Calculated properties

Ga vacancy containing 2 extra H near the interface of an amorphous Al2O3 film on amorphous InGa3Zn2O8, 2.2 Å into the amorphous InGa3Zn2O8 from interface 1 | TASK (remark: one site in one model; a metastable level in HSE06; includes a wider rearrangement of the stack; the same calculation in HSE06 missed its lab check) | transition level above valence band of amorphous InGa3Zn2O8 (+1/0) 1.23 eV
Ga vacancy near the amorphous HfO2/amorphous InGa3Zn2O8 interface, 3.0 Å into the amorphous InGa3Zn2O8 from interface 1 | HSE (remark: one site in one model; a metastable level; the defect moves or rebonds away from this site; includes a wider rearrangement of the stack; this method missed its lab check) | transition level above valence band of amorphous InGa3Zn2O8 (+2/+1) 1.21 eV